First-principles data

r2SCAN predicts that the (011̄1) face of GaIn₂Pd₂ (P3̄m1, trigonal) (remark: on (01−11), with the saddle 0.04 eV below the gas) has a DFT-r2SCAN reaction barrier for H₂S dissociation starting from the free molecule and clean surface of 0.00 eV.

r2SCAN gives the (103) surface of YNi5B2 (Immm) (remark: on (103), with the saddle 0.67 eV below the gas) a DFT-r2SCAN reaction barrier for H₂S dissociation starting from the free molecule and clean surface of 0.00 eV.

r2SCAN gives the (001) surface of Ca2NiIn8 (P4/mmm) (remark: on the CaIn side of (001), with the saddle 0.24 eV below the gas) a DFT-r2SCAN reaction barrier for H₂S dissociation starting from the free molecule and clean surface of 0.00 eV.

r2SCAN predicts that the (201̄) face of Ni₃Si₄ (C2/m, monoclinic) (remark: on (20−1), with the saddle 0.11 eV below the gas) has a DFT-r2SCAN reaction barrier for H₂S dissociation starting from the free molecule and clean surface of 0.00 eV.

r2SCAN predicts that the (001) surface of CrPd5PtTe2 (I4mm) (remark: on the PtTe side of (001), with the saddle 0.17 eV below the gas) has a DFT-r2SCAN reaction barrier for H₂S dissociation starting from the free molecule and clean surface of 0.00 eV.

r2SCAN gives the (112̄0) face of Ni₃W₂Si Laves phase (remark: on (11−20)) a DFT-r2SCAN reaction barrier for H₂S dissociation starting from the free molecule and clean surface of 0.00 eV.

the study of a molecule's splitting in DFT (r2SCAN, on a path from the gas that only a learned potential relaxed) gives the (201̄) face of Pd₆Mg₅Sc (P2/m, monoclinic) (remark: on (20−1)) a DFT-r2SCAN reaction barrier for H₂S dissociation starting from the free molecule and clean surface of 0.00 eV.

the study of a molecule's splitting in DFT (r2SCAN, on a path from the gas that only a learned potential relaxed) gives the (101) face of NiScSi (Pnma, orthorhombic) (remark: on (101)) a DFT-r2SCAN reaction barrier for H₂S dissociation starting from the free molecule and clean surface of 0.00 eV.

r2SCAN gives the (221) face of Pd₅Mn₃ (Cmmm, orthorhombic) (remark: on (221), with the saddle 0.37 eV below the gas) a DFT-r2SCAN reaction barrier for H₂S dissociation starting from the free molecule and clean surface of 0.00 eV.

r2SCAN predicts that the (010) surface of NiB (Cmcm) (remark: on (010), S nearest to Ni, H to B) has a DFT-r2SCAN reaction barrier for H₂S dissociation starting from the free molecule and clean surface of 0.31 eV, a dissociation barrier of adsorbed H₂S (r2SCAN) of 0.76 eV and an ETS(H₂S dissociation, r²SCAN) of 0.31 eV.

r2SCAN gives the (100) face of ZnAu₃Pd₄ (I4/mmm, tetragonal) (remark: on (100), with the saddle 0.53 eV below the gas) a DFT-r2SCAN reaction barrier for H₂S dissociation starting from the free molecule and clean surface of 0.00 eV.

r2SCAN predicts that the (100) face of Hg₅PdCa (P4/mmm, tetragonal) (remark: on (100), with the saddle 0.30 eV below the gas) has a DFT-r2SCAN reaction barrier for H₂S dissociation starting from the free molecule and clean surface of 0.00 eV.

r2SCAN predicts that the (112̄0) face of stumpflite (PtSb) (remark: on (11−20), next to Pt) has a DFT-r2SCAN reaction barrier for H₂S dissociation starting from the free molecule and clean surface of 0.24 eV, a dissociation barrier of adsorbed H₂S (r2SCAN) of 0.51 eV, an ETS(H₂S dissociation, r²SCAN) of 0.237 eV and an EFS(H₂S dissociation, adjacent fragments, r²SCAN) of -0.61 eV.

the study of a molecule's splitting in DFT (r2SCAN, on a path from the gas that only a learned potential relaxed) predicts that the (201̄) face of Pd₆Mg₅Y (Cmmm, orthorhombic) (remark: on (20−1)) has a DFT-r2SCAN reaction barrier for H₂S dissociation starting from the free molecule and clean surface of 0.00 eV.

r2SCAN gives the (111) face of NiCeB₄ (I4/mmm, tetragonal) (remark: on (111), with the saddle 0.50 eV below the gas) a DFT-r2SCAN reaction barrier for H₂S dissociation starting from the free molecule and clean surface of 0.00 eV.

r2SCAN predicts that the (114) face of ZrAl3-type Pd₃Mg (remark: on (114), with the saddle 0.71 eV below the gas) has a DFT-r2SCAN reaction barrier for H₂S dissociation starting from the free molecule and clean surface of 0.00 eV.

r2SCAN predicts that the (0001) face of Ni₆WTi (P6̄m2, hexagonal) (remark: on the WNi3 side of (0001), with the saddle 0.72 eV below the gas) has a DFT-r2SCAN reaction barrier for H₂S dissociation starting from the free molecule and clean surface of 0.00 eV.

the study of a molecule's splitting in DFT (r2SCAN, on a path from the gas that only a learned potential relaxed) gives the (100) face of RuNiNd₂ (P2₁/m, monoclinic) (remark: on (100)) a DFT-r2SCAN reaction barrier for H₂S dissociation starting from the free molecule and clean surface of 0.00 eV.

the study of a molecule's splitting in DFT (r2SCAN, on a path from the gas that only a learned potential relaxed) gives the (001) face of Ni₆WTa (Pmm2, orthorhombic) (remark: on the second side of (001)) a DFT-r2SCAN reaction barrier for H₂S dissociation starting from the free molecule and clean surface of 0.00 eV.

the study of a molecule's splitting in DFT (r2SCAN, on a path from the gas that only a learned potential relaxed) predicts that the (11-21) surface of Ni6Si2B (P-62m) (remark: on the NiB side of (11−21)) has a DFT-r2SCAN reaction barrier for H₂S dissociation starting from the free molecule and clean surface of 0.00 eV.

the study of a molecule's splitting in DFT (r2SCAN, on a path from the gas that only a learned potential relaxed) gives the (001) face of GaPd₄La₂Ge₃ (P4mm, tetragonal) (remark: on the La side of (001)) a DFT-r2SCAN reaction barrier for H₂S dissociation starting from the free molecule and clean surface of 0.00 eV.

r2SCAN predicts that the (10-10) surface of Pt2GaSi2 (P63/mmc) (remark: on (10−10), with the saddle 0.31 eV below the gas) has a DFT-r2SCAN reaction barrier for H₂S dissociation starting from the free molecule and clean surface of 0.00 eV.

r2SCAN predicts that the (110) face of Zn₃Pd₂Ba (Cmcm, orthorhombic) (remark: on the Ba side of (110), with the saddle 0.74 eV below the gas) has a DFT-r2SCAN reaction barrier for H₂S dissociation starting from the free molecule and clean surface of 0.00 eV.

r2SCAN predicts that the (001) face of ZnNi₃B₂ (C2/m, monoclinic) (remark: on (001), with the saddle 0.26 eV below the gas) has a DFT-r2SCAN reaction barrier for H₂S dissociation starting from the free molecule and clean surface of 0.00 eV.